Calculated properties

Task: estimate the PBE result for Tb$_2$CoS$_4$ (Fd$\bar{3}$m).
Answer: energy of formation -1.7 eV per atom

Task: estimate the r2SCAN result for WCrO$_6$ (P4/mmm) (remark: doubtful: it includes the strain energy of another functional's geometry).
Answer: energy of formation -1.7 eV per atom

In the lab, GaP (F-43m) shows a formation enthalpy of -24 kcal/mol, or -0.52 eV/atom (298 K).
Q: What does MS2 give for zinc-blende gallium phosphide (F$\bar{4}$3m)?
A: The energy of formation is -0.4 eV per atom.

Task: estimate the PBE+D3(BJ) result for Sn2SeTe3 (P3m1).
Answer: energy of formation -0.1 eV per atom

Q: What does PBEsol give for HfZrNbN$_3$ (Imm2)?
A: The energy of formation is -1.7 eV per atom.

Q: What does PBEsol give for PtCrO$_2$ (C2/m)?
A: The energy of formation is -1.4 eV per atom.

Q: What does PBE+D3(BJ) give for Ag$_2$ClBr (Fd$\bar{3}$m) (remark: doubtful: it includes the strain energy of another functional's geometry)?
A: The energy of formation is -0.5 eV per atom.

Q: What does PBE give for CrTiVN$_3$ (P3m1) (remark: doubtful)?
A: The energy of formation is -1.0 eV per atom.

Task: estimate the PBEsol result for Na$_3$CuH$_4$O$_4$ (Cm).
Answer: energy of formation -1.1 eV per atom

Task: estimate the r2SCAN result for SnWO$_5$ (I4mm).
Answer: energy of formation -1.8 eV per atom

Q: What does PBEsol give for InGa (C2/m)?
A: The energy of formation is 0.1 eV per atom.

Q: What does r2SCAN give for Hf$_2$ZrTiO$_8$ (P$\bar{4}$2m) (remark: doubtful: it includes the strain energy of another functional's geometry)?
A: The energy of formation is -3.7 eV per atom.